Formula, Space group, System, Method, Remark, Result
theta-alumina, No. 12, "pair made of a Ga-for-Al substitution and a vacant O site, charge +1, spin 1/2, on the Al site with 4 O at a mean 1.77 Å and the O site with 3 Al at a mean 1.83 Å, about Cs symmetry, nucleus: O with 4 Al at 1.85 to 2.00 Å, 4.05 Å from the atom with the most spin", hybrid DFT (HSE06), "this charge is never the stable one; the sign means little, as η is near 1", quadrupole coupling eQVzz/h of ¹⁷O -1.85 MHz; field-gradient asymmetry η 0.95
fluorinated m-HfO2(-111) with 18.3 F/nm², -, "reaction Hf* + 4 F* + 4 NH3(g) → Hf vacancy + Hf(NH2)4(g) + 4 HF(g) at a top Hf atom (originally bonded to 6 F; already out on the surface, 6.3 Å from its lattice site), on a reconstructed surface, cell area 1.31 nm²", RPBE//r²SCAN+rVV10, "r2SCAN+rVV10 missed its lab check on which materials etch; the surface has many rebuilt forms, and lower ones may exist; the surface is metastable, as it has a lower form", overall reaction energy per atom removed 5.93 eV
one adsorbed Nb atom at a close-packed step edge of Nb(110), -, -, DFT-PBEsol, the same calculation in r2SCAN+rVV10 missed its lab check on metal adatoms, "adsorption energy at the step's foot, from the free atom (negative if bound) -7.257 eV"
ordered Mg0.5Zn0.5O, No. 26, "Gd-for-Mg substitution, chemically ordered alloy", DD-RSH-CAM, a further charge may be stable; this method missed its lab check, highest stable charge 1 e; lowest stable charge 0.00 e
Ag2Ca, No. 74, "single-crystalline, specularity parameter p = 0, average over crystal orientations", r²SCAN + a Boltzmann size-effect model, not checked against measurements; its bulk resistivity comes from a calculation that missed its lab check, square-wire resistivity at 295 K (5 nm wide) 39.7 μΩ cm; square-wire resistivity at 295 K (10 nm wide) 23.8 μΩ cm; square-wire resistivity at 295 K (20 nm wide) 15.7 μΩ cm; square-wire resistivity at 295 K (50 nm wide) 10.8 μΩ cm
a-InGaZnO (In:Ga:Zn = 3:2:1), -, "Ga atom (bonded to 5 O; 3.05 Å from the defect) at interstitial H (charge +1; as a hydroxyl; nearest metals Ga at 2.4 Å, In at 2.6 Å, Ga at 2.7 Å, Ga at 3.1 Å and Ga at 3.2 Å)", HSE06 on r²SCAN geometries, "such values missed their lab check; a learned potential made the glass; includes a lasting rearrangement of the glass; the sign means little, as η is near 1", quadrupole coupling C_Q of ⁷¹Ga -16.8 MHz
ZB indium phosphide, -, "Ag-for-In substitution, spin magnetic moments of 2 and 1 μB in charge states 0 and -1, respectively", DD-r²SCAN, -, mass-weighted displacement ΔQ between the charge states (0/-1) 2.20 amu^½ Å; largest displacement of an atom between the charge states (0/-1) 0.07 Å
diffusion of the substitutional Ru–Al-vacancy pair along the Σ3 (111)[1-10] STGB of CsCl-type IrAl, -, -, DFT-PBEsol, not checked against measurements; not relaxed in its magnetic state, "migration barrier (along [1-10]) 1.91 eV; migration barrier (along [11-2]) 1.91 eV; migration barrier in the easiest direction minus the bulk's -1.86 eV; migration barrier in the easiest direction minus the bulk's, plus the segregation energy -1.59 eV"
gaseous Hacac, -, name: acetylacetone (enol), binary-encounter-Bethe (BEB) theory on G0W0 levels//ωB97X-D3(BJ), not checked against measurements, "electron-impact ionization rate coefficient (Maxwellian electrons, kT = 2 eV) 3.1e-16 m³/s; electron-impact ionization rate coefficient (Maxwellian electrons, kT = 3 eV) 2.5e-15 m³/s; electron-impact ionization rate coefficient (Maxwellian electrons, kT = 5 eV) 1.7e-14 m³/s; electron-impact ionization rate coefficient (Maxwellian electrons, kT = 10 eV) 9.7e-14 m³/s"
H loss from Si2H6* to give SiH3SiH2* and H* on the Si-terminated (10-12) facet of NbSi2 already carrying 9.1 Cl adatoms per nm², -, surface cell area 1.53 nm², RPBE//rev-vdW-DF2, "the surface itself rearranges; the layer rearranges into a lower form than its reference; the layer rearranges into a higher form than its reference, and a lower one may exist; an adsorbed state may be short-lived; the layer has a lower arrangement that the search missed; counts from the reactant's rearranged layer; the top may be too high, as its layer is in a higher form than the reactant's; the search may have missed a lower arrangement of the layer; may include a further rebuilding of the surface; the barrier may be far too high, as the top wasn't joined to the reactant; getting through the layer probably has a higher barrier; no saddle, as the path falls straight to the products", energy of the proposed path's top above the separately adsorbed products 1.15 eV
wurtzite aluminum nitride, No. 186, "Pd-for-Al substitution, charge -2, spin 1/2, about Cs symmetry, nucleus: N with 3 Al at 1.82 Å and 1 Pd at 2.15 Å, 2.15 Å from the atom with the most spin", DD-PBE0 on HSE06 geometries, -, isotropic ¹⁴N hyperfine coupling a 13.5 MHz; axial ¹⁴N hyperfine coupling b (A∥ = a + 2b) 5.48 MHz; quadrupole coupling eQVzz/h of ¹⁴N 1.44 MHz; net spin on the atom (in its Voronoi cell) 0.103 electrons
diamond-cubic germanium, -, "pair made of a substitutional Ga atom and a Li interstitial defect, at the measured lattice, charge 0, C3v symmetry, local vibrational mode: the highest of 2, mainly a stretch of Ga-Li", DFT-PBEsol, -, "harmonic wavenumber (64-site cell, one k-point) 376 cm-1"